First-principles data

Compound & Symmetry & Case & measured & Method & Remark & Result \\
\hline
Fe$_{3}$Mo$_{2}$Si & P4$_{3}$32 & - & - & r2SCAN & - & largest atomic magnetic moment 2.56 μB; magnetisation μ$_{0M}$ 1.16 T; abs((N_↑ − N_↓)/(N_↑ + N_↓)) at E$_{F}$ 4 %; energetic preference for ferromagnetism over the lowest-lying alternative ordering 64 meV per magnetic atom \\
GeO$_{4}$Tc & I4$_{1}$md & - & - & r2SCAN & - & mass per unit volume 6.32 g/cm^3; formation energy with respect to competing phases 28 meV/atom; E$_{coh}$ 5.27 eV per atom \\
LaO$_{2}$Zr & P3 & - & - & r2SCAN & the magnetic order is undecided & magnetic moment 0.01 μB/atom \\
GaHf$_{3}$In$_{2}$ & P4/mmm & - & - & r2SCAN & - & volume per atom 20.2 Å³/atom \\
Al$_{3}$Lu$_{3}$O$_{12}$Sc$_{2}$ garnet & - & - & - & HSE06 & - & calculated bandgap 6.36 eV \\
MgO$_{6}$PdV$_{2}$ & P1 & - & - & r2SCAN & - & formation enthalpy -2.23 eV per atom \\
CoF$_{7}$In & Cm & - & - & r2SCAN+U+rVV10 & - & formation enthalpy -2.17 eV per atom \\
AgPtSe$_{2}$ & I4$_{1}$/amd & - & - & r2SCAN+rVV10 & - & calculated bandgap 0.00 eV \\
Ba$_{7}$Ir$_{5}$Ni$_{5}$O$_{30}$Rb$_{3}$ & P3m1 & - & - & r2SCAN & - & volume per atom 13.5 Å³/atom \\
CuIrZn$_{3}$ & Cmmm & (110)-oriented surface & - & r2SCAN & - & γ$_{surf}$ 1.54 J/m² \\
BaMoO$_{6}$Sn & P312 & - & - & r2SCAN & - & volume per atom 15.7 Å³/atom \\
AuCu$_{2}$V & P4/mmm & - & - & r2SCAN & - & largest atomic magnetic moment 2.44 μB; magnetisation μ$_{0M}$ 0.00 T; abs((N_↑ − N_↓)/(N_↑ + N_↓)) at E$_{F}$ 0.00 %; energetic preference for ferromagnetism over the lowest-lying alternative ordering -10 meV per magnetic atom \\
BiHg3Se3SBr & P63mc & (0001) surface & - & r2SCAN+rVV10 & - & γ$_{surf}$ 0.24 J/m² \\
Fe$_{5}$Si$_{3}$ & I4/mcm & double counting: fixed, bands: pbesol, kelvin: 300 & Fe5Si3 (P63/mcm): band gap = 0 eV (metallic, no gap) & PBEsol+DMFT at 300 K with a fixed double counting, paramagnetic & - & E$_{g}$ (DMFT, paramagnetic) 0.0 eV; m*/m$_{band}$ (DMFT) 2.88; DMFT-calculated electronic heat capacity coefficient per f.u. 97.7 mJ/(mol K²); largest long-lived local moment of the paramagnet along a single axis from dynamical mean-field theory 0.95 μB; largest DMFT instantaneous on-site magnetic moment (z component) 1.98 μB \\
RaBaCaIrO6 & F-43m & - & - & r2SCAN & - & magnetisation μ$_{0M}$ 0.00 T \\
As$_{2}$AuP & I-42d & (102)-oriented surface & - & r2SCAN+rVV10 & - & γ$_{surf}$ 0.45 J/m² \\